We ran DD-RSH-CAM on Na(Zn) in ZnInGaO₄ (space group R3m) (remark: a lower state may be missing; the carriers may be the host's own; a charge may not be stable; the host's gap may be too wide; this method missed its lab check) and found that its charge-state transition level (+1/0) referenced to the VBM is 1.21 eV and its donor ionization energy (+1/0) is 3.25 eV.
When O-site S in free-standing SnO single layer is calculated with dielectric-dependent range-separated hybrid r²SCAN (remark: the defect holds the carrier little better than the perfect sheet does; such values missed their lab check), the charge-state transition level (+1/0) referenced to the VBM is 0.92 eV, the donor ionization energy (+1/0) is 4.70 eV and the CTL (+1/0) w.r.t. vacuum is -6.13 eV.
When ruthenium atom replacing tungsten in a free-standing 2H-WS₂ monolayer is calculated with r²SCAN+rVV10 with spin–orbit coupling (remark: such values missed their lab check), the charge-state transition level (+2/+1) referenced to the VBM is -0.46 eV, the charge-state transition level (+2/+1) under the CBM is 2.17 eV, the CTL (+2/+1) w.r.t. vacuum is -6.18 eV, the charge-state transition level (+1/0) referenced to the VBM is 0.48 eV, the donor ionization energy (+1/0) is 1.23 eV and the CTL (+1/0) w.r.t. vacuum is -5.25 eV.
We ran HSE on Cᵢ in WO₃ (space group P2₁/c) (remark: a lower state may be missing; the host's gap is unsure; this method missed its lab check) and found that its charge-state transition level (+4/+3) referenced to the VBM is 2.48 eV and its charge-state transition level (+4/+3) under the CBM is 0.63 eV.
When Te(O) in beta-Ga₂O₃ (space group C2/m) (3-fold Ga-coordinated O site, mean distance 1.91 Å, total magnetic moment 0 μB for q = +6 and 1 μB for q = +5, metastable configuration for q = +6) is calculated with r²SCAN (remark: it has rearranged away from the named sites; the same atoms are lower as another defect; one charge is never the lowest (negative U); an unsure charge correction; this method missed its lab check), the charge-state transition level (+6/+5) referenced to the VBM is 0.53 eV and the charge-state transition level (+6/+5) under the CBM is 2.49 eV.
We ran rev-vdW-DF2 on adjacent S vacancies in the same plane of free-standing monolayer 1T-PtS₂ (remark: such values missed their lab check) and found that its charge-state transition level (−1/−2) referenced to the VBM is 2.55 eV, its charge-state transition level (−1/−2) under the CBM is -0.79 eV and its CTL (-1/-2) w.r.t. vacuum is -4.01 eV.
We ran r²SCAN with HSE06 band edges on As(O) in HfZrO₄ (space group Cmmm) (site 4g, first coordination shell of 1 Hf and 2 Zr, d_avg = 2.10 Å) (remark: an unsure finite-size correction; the host's gap may be too narrow; this method missed its lab check) and found that its charge-state transition level (+5/+3) referenced to the VBM is 2.58 eV and its charge-state transition level (+5/+3) under the CBM is 2.72 eV.
We ran DD-r²SCAN on the Fᵢ-Au(Si) complex in diamond cubic Si (space group Fd-3m) (overall spin moment 2 μB when the defect charge is 0, 1 μB when it is -1) (remark: it has rearranged away from the named sites; the spin is unsure) and found that its acceptor ionization energy (0/−1) is 0.86 eV and its charge-state transition level (0/−1) under the CBM is 0.28 eV.
We ran r²SCAN with HSE06 band edges on Ca on Ge's site in zinc-blende GeSi (space group F-43m) (remark: not converged with the cell's size) and found that its acceptor ionization energy (0/−1) is 0.40 eV, its charge-state transition level (0/−1) under the CBM is 0.69 eV, its charge-state transition level (−1/−2) referenced to the VBM is 0.69 eV and its charge-state transition level (−1/−2) under the CBM is 0.41 eV.
When Re(Si) in α-Si₃N₄ (substitutional on Wyckoff letter c (multiplicity 6), nitrogen coordination number 4, mean neighbour distance 1.74 Å) is calculated with G0W0@r²SCAN + r²SCAN relaxation energies (remark: spin-orbit coupling matters here, and is left out; less sure for a partly filled d or f shell; the host's gap may be too narrow; not converged with the cell's size; not checked against measurements), the acceptor ionization energy (0/−1) is 4.01 eV.
When Nᵢ in zinc-blende InSb (space group F-43m) is calculated with HSE (remark: an unsure finite-size correction; a lower state may be missing; spin-orbit coupling matters here, and is left out; this method missed its lab check), the charge-state transition level (+1/0) referenced to the VBM is 0.16 eV and the donor ionization energy (+1/0) is 0.20 eV.
When the Oᵢ-Ti(In) complex in bixbyite In₂O₃ (space group Ia-3) (most stable geometry for each charge state) is calculated with r²SCAN (remark: not checked against measurements), the charge-state transition level (+1/−1) referenced to the VBM is 1.39 eV, the pressure dependence of the (+1/-1) level above EV, d(ET − EV)/dP is 9 meV/GPa and the pressure coefficient of the energy separation from the (+1/-1) level up to the CBM is 24 meV/GPa.